At the r2SCAN+rVV10//rev-vdW-DF2 level, the ZrBr3* → ZrBr2* + Br* step on Al-terminated D0₂₃-ZrAl3(110) (remark: the same calculation in rev-vdW-DF2 missed its lab check) shows an activation barrier from the adsorbed reactant of 0.29 eV.